[r²SCAN] tetragonal BaNi2P4: length of lattice vector a = 6.526 angstrom, c-axis lattice parameter = 5.750 angstrom, ρ = 5.135 g/cc, average nearest-neighbor distance ⟨d_NN⟩ = 2.363 angstrom, Ni–neighbour distance averaged over the 4 closest atoms = 2.210 angstrom
[r²SCAN] tetragonal Co2FeMn (space group P4/mmm), nickel on the iron site (Ni(Fe)), 25% Ni doping: length of lattice vector a = 4.024 angstrom, c-axis lattice parameter = 2.840 angstrom, average distance from the impurity site to the 8 nearest atoms = 2.459 angstrom, change in average atomic volume = 0.149 %